First-principles data

According to r²SCAN+rVV10, PdSeS (space group #19) has an incompressibility of 49 GPa.

At the r²SCAN+U level, NiAlW₂O₈ (space group #1) (remark: without scattering by spins) shows a lattice thermal conductivity along the a axis at 300 K from the Boltzmann transport equation with r2SCAN+U of 10.09 W/(m K), a r2SCAN+U phonon thermal conductivity in the b direction at 300 K from the Boltzmann transport equation of 7.22 W/(m K), a lattice thermal conductivity along the c axis at 300 K (BTE, r2SCAN+U) of 8.06 W/(m K), a lattice thermal conductivity along the most conductive direction at 300 K (BTE, r2SCAN+U) of 10.15 W/(m K) and an average lattice thermal conductivity of the isotopically pure crystal at 300 K (BTE, r2SCAN+U) of 8.52 W/(m K).

According to r²SCAN, spinel LiTi₂O₄(1 1 1) surface has a workfunction of 3.0 eV.

According to r²SCAN, BeZnGe₂As₄ (space group #82) has a cell volume per atom of 21 Å³/atom.

At the r²SCAN+rVV10 level, La₂O₂(SO₄) (space group #15) shows a net spin moment of 0.0 Bohr magnetons per atom.

According to r²SCAN+rVV10, MgCd₂ZnS₄(1 1 0) surface (space group #82) has a specific surface energy of 0.7 J m⁻².

According to r²SCAN, NaCuZrS₃(0 4 1) surface (space group #63) (remark: perhaps lowered by a distortion) has a specific surface energy of 0.5 J m⁻².

According to r²SCAN, Zn₂SnS₄ (space group #82) has a formation energy per atom of -0.7 eV per atom.

According to r²SCAN, the (201) surface of YPt2Si (space group Pnma) has a specific surface energy of 1.5 J m⁻².

According to GGA-PBEsol, TaVC2 (space group R-3m) has a ρ of 10.74 g/cc, an energy relative to the most stable decomposition products of 67 meV atom⁻¹ and a total DOS at the Fermi energy of 0.39 per eV per atom.

According to r²SCAN+U, KBaCd₂V₃O₁₁ (space group #14) has a calculated band gap of 3.5 eV.

According to r²SCAN's bands fitted to HSE06's (with spin-orbit coupling), PbGe3Se4 (space group Pm) has an E_g used (HSE06+SOC) of 0.85 eV.